Calculated properties

PBEsol run on Mg2ScPd3 in P4/mmm, -1.5% uniaxial strain along [110] (remark: doubtful) finished: E(ε) − E(0) = 1.582 meV per atom
PBEsol run on Sr3GeO5 in P-43m finished: volume = 16.4 Å³/atom